First-principles data

AlH₃Cl* + RuCl₃* → RuHCl₃* + AlH₂Cl* on Ru(0001) by rev-vdW-DF2 (remark: this method puts whole depositions too far uphill) → reaction energy (each species adsorbed separately) -0.19 eV
the reaction Mo(PF2)(PF3)* → Mo(PF3)* + PF2* on Mo(110) by optB88-vdW//rev-vdW-DF2 (remark: this method puts whole depositions too far uphill) → reaction energy (each species adsorbed separately) 0.03 eV